Calculated properties

We ran r2SCAN meta-GGA on wurtzite ZnO with 25% Ca on the cation sublattice ((0001) epitaxial film, biaxial strain of +2%, alloy modelled by one Zn36Ca12O48 SQS, spatially uniform P reversal passing through hexagonal BN-like layers) (remark: not checked against measurements) and found that its polarization switching barrier is 98.2 meV per formula unit, its total energy change on polarization reversal with the dopant configuration frozen is 3.6 meV per formula unit and its half of the polarisation reversal 2P_s along the c-axis is 59.8 μC cm⁻².
We ran r2SCAN+rVV10 on Pca2₁ Hf0.5Zr0.5O2 with 3.12% Sr on cation sites, compensated by vacancies on 1.56% of O sites ((111) film, -2% biaxial strain, one Zr16Hf15SrO63 SQS, lowest-barrier unconstrained switching path found, 32 f.u.) (remark: not checked against measurements) and found that its polarization switching barrier is 29.6 meV per formula unit.
We ran HSE06 on r2SCAN+rVV10 geometries on Pca2₁ HfO2 with 6.25% Y on cation sites, compensated by vacancies on 1.56% of O sites ((001) layer under equibiaxial strain of -3%, one Hf30Y2O63 special quasi-random cell, domain-wall-free switching through Pbcm with oxygen displaced across the cation layers) (remark: not checked against measurements) and found that its polarization switching barrier is 143.2 meV per formula unit.
We ran DFT (PBEsol) on polar orthorhombic (Pca21) HfO2 with Gd on 6.25% of the cation sites and compensating vacancies on 1.56% of the O sites ((111) film at -2% biaxial strain, one quasi-random Hf30Gd2O63 cell, uniform polarization reversal with the polar and spacer layers swapping roles) (remark: not checked against measurements) and found that its polarization switching barrier is 56.1 meV per formula unit, its total energy change on polarization reversal with the dopant configuration frozen is 19.7 meV per formula unit and its half of the polarisation reversal 2P_s along the c-axis is 53.3 μC cm⁻².
When Pca2₁ HfO2 with 12.5% Gd on cation sites, compensated by vacancies on 3.12% of O sites ((001) film, 0% biaxial strain, one Hf28Gd4O62 SQS, lowest-barrier unconstrained switching path found, 32 f.u.) is calculated with r2SCAN+rVV10 (remark: not checked against measurements; the saddle is unconfirmed), the polarization switching barrier is 41.8 meV per formula unit.
We ran HSE06 on r2SCAN+rVV10 geometries on Pca2₁ HfO2 with 6.25% Sc on cation sites, compensated by vacancies on 1.56% of O sites ((001) layer under equibiaxial strain of +2%, one Hf30Sc2O63 special quasi-random cell, domain-wall-free switching with interchange of spacer and polar sublayers) (remark: not checked against measurements; the path passes a structure below both polar states; may be too low, as this method's own top may lie elsewhere) and found that its polarization switching barrier is 12.7 meV per formula unit.
When Y/Cl co-substituted polar orthorhombic ZrO2, Y at 3.12% of the cation sublattice and Cl at 1.56% of the anion sublattice (unstressed, one Zr31YO63Cl SQS, uniform polarization inversion, polar → tetragonal → reversed polar) is calculated with r2SCAN+rVV10 (remark: not checked against measurements), the polarization switching barrier is 50.2 meV per formula unit, the total energy change on polarization reversal with the dopant configuration frozen is 5.9 meV per formula unit and the half of the polarisation reversal 2P_s along the c-axis is 52.6 μC cm⁻².
When polar orthorhombic (Pca21) ZrO2 with Sr on 3.12% of the cation sites and Ta on 6.25% of the cation sites (cell relaxed to zero stress, single Zr29Ta2SrO64 SQS, all units switched together through Pbcm, oxygen penetrating the cation planes) is calculated with HSE06 on r2SCAN+rVV10 geometries (remark: not checked against measurements), the polarization switching barrier is 157.0 meV per formula unit.
When wurtzite AlN with Ca on 16.7% of the cation sites and Si on 16.7% of the cation sites ((0001) film at +1% biaxial strain, one quasi-random Al32Ca8Si8N48 cell, uniform polarization reversal through the layered hexagonal structure) is calculated with DFT-LDA (remark: not checked against measurements), the polarization switching barrier is 380.9 meV per formula unit, the total energy change on polarization reversal with the dopant configuration frozen is -7.6 meV per formula unit and the half of the polarisation reversal 2P_s along the c-axis is 123.8 μC cm⁻².
We ran r2SCAN meta-GGA on polar orthorhombic (Pca21) Hf0.5Zr0.5O2 with Sc on 6.25% of the cation sites and W on 3.12% of the cation sites (stress-free, one quasi-random Zr15Hf14Sc2WO64 cell, uniform polarization reversal with oxygen crossing the cation planes, through Pbcm) (remark: not checked against measurements) and found that its polarization switching barrier is 161.1 meV per formula unit, its total energy change on polarization reversal with the dopant configuration frozen is 2.6 meV per formula unit and its half of the polarisation reversal 2P_s along the c-axis is 69.6 μC cm⁻².
We ran DFT-LDA on wurtzite Al0.75Sc0.25N with C on 2.08% of the anion sites and O on 2.08% of the anion sites (stress-free, one quasi-random Al36Sc12CN46O cell, lowest unconstrained path found for polarization reversal in 48 formula units) (remark: not checked against measurements) and found that its polarization switching barrier is 66.5 meV per formula unit.
When Pca2₁ HfO2 with 6.25% Ca on cation sites, compensated by vacancies on 3.12% of O sites ((001) film, +2% biaxial strain, one Hf30Ca2O62 SQS, lowest-barrier unconstrained switching path found, 32 f.u.) is calculated with HSE06 on r2SCAN+rVV10 geometries (remark: not checked against measurements; the path passes a structure below both polar states; its saddle is one of uniform reversal), the polarization switching barrier is 29.3 meV per formula unit.
When polar orthorhombic (Pca21) ZrO2 with Al on 6.25% of the cation sites and Ta on 6.25% of the cation sites ((001) layer under equibiaxial strain of 0%, one Zr28Al2Ta2O64 special quasi-random cell, domain-wall-free switching through Pbcm with oxygen displaced across the cation layers) is calculated with DFT-LDA (remark: not checked against measurements), the polarization switching barrier is 127.8 meV per formula unit, the total energy change on polarization reversal with the dopant configuration frozen is 3.0 meV per formula unit and the half of the polarisation reversal 2P_s along the c-axis is 72.8 μC cm⁻².
We ran DFT-LDA on wz-Zn0.67Mg0.33O alloyed with S at an anion fraction of 4.17% (zero stress, one Zn32Mg16O46S2 SQS supercell, coherent switching path through the planar layered-hexagonal structure) (remark: not checked against measurements) and found that its polarization switching barrier is 74.7 meV per formula unit, its total energy change on polarization reversal with the dopant configuration frozen is 9.3 meV per formula unit and its half of the polarisation reversal 2P_s along the c-axis is 82.9 μC cm⁻².
When N-substituted o-ZrO2 (Pca2₁, polar) with N on 3.12% of anion sites and compensating vacancies on 1.56% of O sites ((001) film, 0% biaxial strain, Zr32O61N2 supercell, uniform switching with O crossing the cation planes via Pbcm) is calculated with r2SCAN+rVV10 (remark: not checked against measurements), the polarization switching barrier is 149.6 meV per formula unit, the total energy change on polarization reversal with the dopant configuration frozen is 18.6 meV per formula unit and the half of the polarisation reversal 2P_s along the c-axis is 66.5 μC cm⁻².
We ran DFT-LDA on Pca2₁ Hf0.5Zr0.5O2 with 6.25% Mg on cation sites, compensated by vacancies on 3.12% of O sites ((111) layer under equibiaxial strain of -2%, one Hf15Zr15Mg2O62 special quasi-random cell, domain-wall-free switching through Pbcm with oxygen displaced across the cation layers) (remark: not checked against measurements) and found that its polarization switching barrier is 139.8 meV per formula unit, its total energy change on polarization reversal with the dopant configuration frozen is 9.5 meV per formula unit and its half of the polarisation reversal 2P_s along the c-axis is 69.9 μC cm⁻².
We ran r2SCAN meta-GGA on HfO2:Y (Pca2₁, Y on 12.5% of cation sites, 3.12% of O sites vacant for charge balance), dopants filling adjacent (010) cation planes in turn (Hf28Y4O62 cell at zero stress, most favorable ferroelectric switching path found without constraints in 32 formula units) (remark: not checked against measurements) and found that its polarization switching barrier is 44.3 meV per formula unit.
We ran HSE06 on r2SCAN+rVV10 geometries on N-substituted o-Hf0.5Zr0.5O2 (Pca2₁, polar) with N on 3.12% of anion sites and compensating vacancies on 1.56% of O sites ((111) layer under equibiaxial strain of -2%, one Hf16Zr16O61N2 special quasi-random cell, domain-wall-free switching with interchange of spacer and polar sublayers) (remark: not checked against measurements) and found that its polarization switching barrier is 57.0 meV per formula unit.
When Mg and Hf co-doped wurtzite AlN (8.33% and 8.33% of cation sites, respectively) ((0001) film, 0% biaxial strain, one Al40Mg4Hf4N48 SQS, lowest-barrier unconstrained switching path found, 48 f.u.) is calculated with HSE06 on r2SCAN+rVV10 geometries (remark: not checked against measurements), the polarization switching barrier is 78.0 meV per formula unit.
When wurtzite ZnO with 25% Be on the cation sublattice ((0001) epitaxial film, biaxial strain of +2%, alloy modelled by one Zn36Be12O48 SQS, spatially uniform P reversal passing through hexagonal BN-like layers) is calculated with DFT (PBEsol) (remark: not checked against measurements), the polarization switching barrier is 181.6 meV per formula unit, the total energy change on polarization reversal with the dopant configuration frozen is -2.4 meV per formula unit and the half of the polarisation reversal 2P_s along the c-axis is 85.0 μC cm⁻².
We ran DFT-LDA on wurtzite AlN with Zn on 16.7% of the cation sites and Si on 16.7% of the cation sites ((0001) film at +1% biaxial strain, one quasi-random Al32Zn8Si8N48 cell, uniform polarization reversal through the layered hexagonal structure) (remark: not checked against measurements) and found that its polarization switching barrier is 415.8 meV per formula unit, its total energy change on polarization reversal with the dopant configuration frozen is 0.0 meV per formula unit and its half of the polarisation reversal 2P_s along the c-axis is 135.1 μC cm⁻².
When polar orthorhombic (Pca21) ZrO2 with Ti on 12.5% of the cation sites ((111) layer under equibiaxial strain of 0%, one Zr28Ti4O64 special quasi-random cell, domain-wall-free switching with interchange of spacer and polar sublayers) is calculated with DFT-LDA (remark: not checked against measurements), the polarization switching barrier is 38.7 meV per formula unit, the total energy change on polarization reversal with the dopant configuration frozen is 0.6 meV per formula unit and the half of the polarisation reversal 2P_s along the c-axis is 57.4 μC cm⁻².
When polar orthorhombic (Pca21) HfO2 with Ce on 12.5% of the cation sites ((001) layer under equibiaxial strain of 0%, one Hf28Ce4O64 special quasi-random cell, domain-wall-free switching with interchange of spacer and polar sublayers) is calculated with DFT-LDA (remark: not checked against measurements), the polarization switching barrier is 52.1 meV per formula unit, the total energy change on polarization reversal with the dopant configuration frozen is 6.3 meV per formula unit and the half of the polarisation reversal 2P_s along the c-axis is 50.5 μC cm⁻².
When Be and Ti co-doped wurtzite AlN (12.5% and 12.5% of cation sites, respectively) (zero stress, one Al36Be6Ti6N48 SQS supercell, coherent switching path through the planar layered-hexagonal structure) is calculated with HSE06 on r2SCAN+rVV10 geometries (remark: not checked against measurements), the polarization switching barrier is 146.2 meV per formula unit.